Simulation summary

crystal, case, method, remark, result
the reaction cyclo[C(CHCH2)CH(O)CHCHCH]* → cyclo[C(CHCH)CH(O)CHCHCH]* + H* on Rh(100), -, harmonic transition-state theory on optB88-vdW//rev-vdW-DF2, the same calculation in rev-vdW-DF2 missed its lab check on barriers, "log10 of the forward rate constant in s⁻¹ at 200 °C 7.7; log10 of the forward rate constant in s⁻¹ at 300 °C 8.6; log10 of the forward rate constant in s⁻¹ at 400 °C 9.2; log10 of the reverse rate coefficient in s⁻¹ per surface site at 300 °C, for unit coverages of the reacting species 8.2"
the reaction CCHCHCHC* → CHCHC* + CHC* on Ir(100), -, harmonic transition-state theory on optB88-vdW//rev-vdW-DF2, the same calculation in rev-vdW-DF2 missed its lab check on barriers, "log10 of the forward rate constant in s⁻¹ at 200 °C 1.1; log10 of the forward rate constant in s⁻¹ at 300 °C 3.3; log10 of the forward rate constant in s⁻¹ at 400 °C 4.8; log10 of the reverse rate coefficient in s⁻¹ per surface site at 300 °C, for unit coverages of the reacting species 2.1"
reaction Mo(C6H6)2* → Mo(cyclo[CCHCHCHCHCH])(C6H6)* + H* on the (321) surface of Mo precovered with 10.8 NH per square nanometre, in-plane cell area 1.67 nm², harmonic transition-state theory on RPBE//rev-vdW-DF2, "an adsorbed state may be short-lived; it may split as it lands; may be too fast, as any rise to the separated fragments isn't counted; the reactant is unbound in this method, so this means little", log10 of the forward rate constant in s⁻¹ at 200 °C 2.3; log10 of the forward rate constant in s⁻¹ at 300 °C 4.0; log10 of the forward rate constant in s⁻¹ at 400 °C 5.3
HCHO(ads) → CH2(ads) + O(ads) on Ru(0001) at a C2H5 precoverage of 5.9 nm⁻², in-plane cell area 1.02 nm², harmonic transition-state theory on optB88-vdW//rev-vdW-DF2, the same calculation in rev-vdW-DF2 missed its lab check on clean surfaces' barriers, log10 of the forward rate constant in s⁻¹ at 200 °C 4.4; log10 of the forward rate constant in s⁻¹ at 300 °C 6.0; log10 of the forward rate constant in s⁻¹ at 400 °C 7.1
Ni(CH2CHCH2)2* dissociation to Ni(CH2CHCH2)(CH2CHCH)* and H* on the Al/Ni-terminated NiAl(110) surface at a preadsorbed C2H5 coverage of 5.3 nm⁻², in-plane cell area 0.94 nm², harmonic transition-state theory on optB88-vdW//rev-vdW-DF2, "the same calculation in rev-vdW-DF2 missed its lab check on clean surfaces' barriers; the layer has a lower arrangement that the search missed; the layer rearranges into a higher form than its reference, and a lower one may exist; may be too fast, as any rise to the separated fragments isn't counted", "log10 of the forward rate constant in s⁻¹ at 200 °C -6.1; log10 of the forward rate constant in s⁻¹ at 300 °C -3.0; log10 of the forward rate constant in s⁻¹ at 400 °C -0.9; log10 γ (reaction probability per gas-phase collision with the surface, no blocking by the layer, 300 °C) -14.9"